{"compound": "Si(111), with one Br on each top Si atom", "system": "etch step (*Si)3SiBr + HCl(g) → (*Si)2SiBrCl + *SiH (HCl breaking the Si-Si back bond), 1.15 nm² cell", "method": "transition-state theory on rev-vdW-DF2//r2SCAN+rVV10", "remark": "r2SCAN+rVV10 missed its lab check on barriers", "log10 of the rate of crossing the barrier in s⁻¹ (from the gas at 1 Torr, per free site, 25 °C)": -52.4, "log10 of the rate of crossing the barrier in s⁻¹ (from the gas at 1 Torr, per free site, 250 °C)": -29.0, "log10 of the rate of crossing the barrier in s⁻¹ (from the gas at 1 Torr, per free site, 600 °C)": -16.5, "log10 of the rate constant of crossing the barrier in s⁻¹ (from the adsorbed state, 25 °C)": -46.4, "log10 of the rate constant of crossing the barrier in s⁻¹ (from the adsorbed state, 250 °C)": -22.1}
{"compound": "clean Pd(111)", "system": "surface Pd atom (bonded to 9 Pd, and to O of the adsorbate; 0.1 Å above the adsorbate-free surface's top heavy atom; one of 3 alike) beside intact adsorbed RuO4, surface coverage 0.95 nm⁻²", "method": "r2SCAN ΔSCF on r2SCAN+rVV10 geometries", "remark": "its lab check passed, but had no case like this", "core-level Pd 3d5/2 binding energy (from the Fermi level, calibrated to one measured line) [eV]": 335.39, "core-level Pd 3d5/2 binding-energy shift (relative to the substrate's own line) [eV]": 0.31, "initial-state part of the Pd 3d5/2 shift (relative to the substrate's own line) [eV]": 0.21, "final-state (screening) part of the Pd 3d5/2 shift (relative to the substrate's own line) [eV]": 0.10}
{"compound": "Nb_2 cluster on the clean AlN(10-10) surface", "system": "lowest-energy 2D structure, lying flat", "method": "r2SCAN+rVV10", "shortest Nb-Nb distance within the cluster [Å]": 2.35, "shortest distance to a surface N atom [Å]": 2.27, "net Bader charge on the cluster [e]": 0.12, "net Hirshfeld spin moment on the cluster [μB]": 1.8, "adhesion energy against the free cluster frozen in this shape (positive if bound) [eV]": 5.70}
{"compound": "Si dangling bond (backed by two O and one Si) with Al in place of the Si near the interface of SiO2 on Si0.75Ge0.25(110) strained to Si", "system": "z = 1.4 Å into amorphous SiO2, with z = 0 at interface 1", "method": "HSE", "remark": "one site in one model; a hybrid's energy for a metal is a doubtful reference; not checked against measurements", "passivation reaction energy (negative if exothermic) exchanging atoms with fcc Al and Si (Fermi level at mid-gap of Si0.75Ge0.25) [eV]": -1.51}